We ran DFT (r2SCAN) on Fr2PdPtO4 (Amm2) and found that its mean Pd–neighbor distance (4 nearest neighbors) is 1.966 angstrom.